DFT results

Within DFT-LDA, substitutional Pb on the Pt site (Pb_{Pt}) (11-fold site) in diplatinum silicide in No. 157 (1-in-18 replacement) is found to have an electronic DOS in a window of about ±0.4 eV centered on the Fermi energy of 0.208 states/eV per atom. Within DFT (PBEsol), hexagonal close-packed elemental ruthenium is found to have an electronic DOS in a window of about ±0.4 eV centered on the Fermi energy of 0.805 states/eV per atom. Ta3Nb4Mo intermetallic in No. 229 was studied in hybrid DFT (HSE06), where its electronic DOS in a window of about ±0.4 eV centered on the Fermi energy equals 1.048 states/eV per atom, its maximum zone-centre vibrational frequency of the computational cell equals 211.6 cm⁻¹ and its alloy formation enthalpy from the Im-3m parent compounds Ta3Mo5 and Ta3Nb5 equals 23.31 meV/atom. A neutral missing La atom (V_{La}) (20-fold site) in La3Ag2Al7 intermetallic in No. 166 (48 atoms/cell) was studied in DFT (r2SCAN), where its electronic DOS in a window of about ±0.4 eV centered on the Fermi energy equals 0.411 states/eV per atom. Within mBEEF, NbCrPt6 intermetallic in No. 123 is found to have an electronic DOS in a window of about ±0.4 eV centered on the Fermi energy of 0.655 states/eV per atom, a spin polarization near the Fermi level of 42.97 % and a maximum site-projected spin moment of 3.558 μ_B. Substitutional N on the C site (N_{C}) (site 5 of 7) in V2Nb3Ta2C7 (vanadium niobium tantalum carbide) in No. 160 (doped with 4.76% nitrogen) was studied in DFT (r2SCAN), where its electronic DOS in a window of about ±0.4 eV centered on the Fermi energy equals 0.418 states/eV per atom. Neutral antisite Pt on the Sn sublattice (Pt_{Sn}) in ScRuPtSn intermetallic in No. 119 (32 atoms/cell) was studied in DFT (PBEsol), where its electronic DOS in a window of about ±0.4 eV centered on the Fermi energy equals 0.411 states/eV per atom. Within TASK, ordered In1.5Ga1.5N2As in No. 8 is found to have an electronic DOS in a window of about ±0.4 eV centered on the Fermi energy of 0.054 states/eV per atom. A neutral missing Pt atom (V_{Pt}) (site 3 of 5) in Pt12AgZn3 intermetallic in No. 123 (32 atoms/cell) was studied in DFT (r2SCAN), where its electronic DOS in a window of about ±0.4 eV centered on the Fermi energy equals 0.732 states/eV per atom. manganese disulphide in No. 6 was studied in OFR2, where its electronic DOS in a window of about ±0.4 eV centered on the Fermi energy equals 0.211 states/eV per atom and its maximum site-projected spin moment equals 2.707 μ_B. In the lab, MnS2 (pyrite, Pa-3) shows an ordered moment of 5 μB (for Mn). Within hybrid DFT (HSE06), neutral antisite Al on the Ir sublattice (Al_{Ir}) (11-fold site) in Ir3Al4 intermetallic in No. 166 (28 atoms/cell) is found to have an electronic DOS in a window of about ±0.4 eV centered on the Fermi energy of 0.228 states/eV per atom. PtPdNi3 intermetallic in No. 12 was studied in SCAN+rVV10, where its electronic DOS in a window of about ±0.4 eV centered on the Fermi energy equals 0.814 states/eV per atom, its spin polarization near the Fermi level equals -55.48 % and its maximum site-projected spin moment equals 0.947 μ_B. A neutral missing Se atom (V_{Se}) (site 1 of 5) in HfSeTe in No. 1 (30 atoms/cell) was studied in HSE06+D3(BJ), where its electronic DOS in a window of about ±0.4 eV centered on the Fermi energy equals 0.293 states/eV per atom. Neutral antisite Sc on the Y sublattice (Sc_{Y}) in Y2Sc2O (yttrium scandium oxide) in No. 123 (30 atoms/cell) was studied in DFT (r2SCAN), where its electronic DOS in a window of about ±0.4 eV centered on the Fermi energy equals 1.084 states/eV per atom. Within DFT-LDA, a neutral missing Sn atom (V_{Sn}) in SnGe5 (tin germanide) in No. 25 (24 atoms/cell) is found to have an electronic DOS in a window of about ±0.4 eV centered on the Fermi energy of 0.234 states/eV per atom. Substitutional Hf on the Nb site (Hf_{Nb}) (site 1 of 2) in monoclinic Nb6C5 in No. 12 (1-in-18 replacement) was studied in r²SCAN+SOC, where its electronic DOS in a window of about ±0.4 eV centered on the Fermi energy equals 0.322 states/eV per atom. Mg on a lattice site (Mg_{Ag}) (site 1 of 2) in 4H-metallic silver (1-in-48 replacement) was studied in DFT (r2SCAN), where its electronic DOS in a window of about ±0.4 eV centered on the Fermi energy equals 0.253 states/eV per atom. In substituting for Y in LaYSeS in R3m (1 in 7) was studied in GAM, where its electronic DOS in a window of about ±0.4 eV centered on the Fermi energy equals 0.805 states/eV per atom. Fr2KAgF6 (francium potassium silver fluoride) in No. 225 was studied in HISS (remark: doubtful: the average over energy may be far from the value at the Fermi level itself, and can even change the other way), where its electronic DOS in a window of about ±0.4 eV centered on the Fermi energy equals 0.063 states/eV per atom. Within r²SCAN+SOC, substitutional Cs on the Ba site (Cs_{Ba}) (next to 6 Ba, 3 Pt and 4 Si) in Ba2PtSi (barium platinum silicide) in No. 38 (1-in-16 replacement) is found to have an electronic DOS in a window of about ±0.4 eV centered on the Fermi energy of 0.551 states/eV per atom. A neutral missing Ca atom (V_{Ca}) in Ca2AuGa intermetallic in No. 123 (32 atoms/cell) was studied in DFT (PBEsol), where its electronic DOS in a window of about ±0.4 eV centered on the Fermi energy equals 0.550 states/eV per atom. cubic perovskite BaMoO3 was studied in WC, where its electronic DOS in a window of about ±0.4 eV centered on the Fermi energy equals 0.411 states/eV per atom. A neutral missing Sc atom (V_{Sc}) in ScTi3As2 (scandium titanium arsenide) in No. 107 (30 atoms/cell) was studied in OFR2, where its electronic DOS in a window of about ±0.4 eV centered on the Fermi energy equals 0.951 states/eV per atom. Within HISS, LaYBi intermetallic in No. 129 is found to have an electronic DOS in a window of about ±0.4 eV centered on the Fermi energy of 0.632 states/eV per atom. Within DFT (PBEsol), substitutional Co on the Ni site (Co_{Ni}) in Zr2NiGe2 (zirconium nickel germanide) in No. 12 (1-in-6 replacement) is found to have an electronic DOS in a window of about ±0.4 eV centered on the Fermi energy of 0.532 states/eV per atom. Neutral antisite Co on the Si sublattice (Co_{Si}) in HfCoSi (hafnium cobalt silicide) in No. 62 (24 atoms/cell) was studied in r²SCAN+rVV10, where its electronic DOS in a window of about ±0.4 eV centered on the Fermi energy equals 0.682 states/eV per atom. Within DFT (PBEsol), substitutional As on the Ni site (As_{Ni}) in L10 NiPt in No. 123 (doped with 12.5% arsenic) is found to have an electronic DOS in a window of about ±0.4 eV centered on the Fermi energy of 1.416 states/eV per atom, a spin polarization near the Fermi level of -35.01 %, a total magnetic moment per cell of 5.84 μ_B and a maximum site-projected spin moment of 0.670 μ_B. Within MS1, Zn13Al2 intermetallic in No. 166 is found to have an electronic DOS in a window of about ±0.4 eV centered on the Fermi energy of 0.290 states/eV per atom. A neutral missing Y atom (V_{Y}) in ordered YZn2Ga0.5Al1.5 in No. 115 (30 atoms/cell) was studied in hybrid DFT (HSE06), where its electronic DOS in a window of about ±0.4 eV centered on the Fermi energy equals 0.270 states/eV per atom. Mg4Ag5Bi in P4/mmm was studied in HSE12s (remark: doubtful), where its electronic DOS in a window of about ±0.4 eV centered on the Fermi energy equals 0.231 states/eV per atom. Within DFT (r2SCAN), a neutral interstitial Xe atom (Xe_{i}) in Y6RhIn2 intermetallic in No. 189 (27 atoms/cell) is found to have an electronic DOS in a window of about ±0.4 eV centered on the Fermi energy of 0.975 states/eV per atom. Within DFT (r2SCAN), neutral antisite Pd on the Al sublattice (Pd_{Al}) in NbPd5Al intermetallic in No. 123 (28 atoms/cell) is found to have an electronic DOS in a window of about ±0.4 eV centered on the Fermi energy of 0.261 states/eV per atom.